DFT results

Calculations on the (10-11) surface of Rh4Cu in R-3m (6.9 Å film) with DFT (PBEsol) yield a density of states within about 0.2 eV of the Fermi level of 1.587 states/eV per atom. With HSE06 hybrid DFT, we obtain for Mg2NH in Fd-3m, #227 a formation energy of -0.56 eV per atom. With DFT (PBEsol), we obtain for the RhPtNiGa(110) surface in F-43m, #216 (4.2 Å film) a density of states within about 0.2 eV of the Fermi level of 1.351 states/eV per atom, a spin polarisation near the Fermi level of -48.44 % and a largest spin moment on one atom of 0.677 μB. With r2SCAN meta-GGA, we obtain for neutral interstitial hydrogen in In3GaAs4 in R3m, #160 (48-atom cell, from the pure elements) (remark: doubtful) a formation energy of 1.20 eV. With r2SCAN meta-GGA, we obtain for aluminum at the iron position in V6FeIr in Pm-3, #200 (1 in 4) a lattice constant a of 4.711 Å, a mean distance from the doped site to its 12 nearest neighbours of 2.683 Å and a change in volume per atom of 1.286 %. Calculations on a neutral C interstitial in TiTaRu6 in P4/mmm (32-atom cell) with HSE06 hybrid DFT yield a density of states within about 0.4 eV of the Fermi level of 0.732 states/eV per atom. With r2SCAN meta-GGA, we obtain for the (11-20) surface of Li2SrSe2 in P-3m1 (6.4 Å film) a surface energy of 0.63 J/m². Calculations on PtAuMgAg in P2/m with BEEF-vdW (remark: doubtful) yield a density of states within about 0.4 eV of the Fermi level of 0.358 states/eV per atom.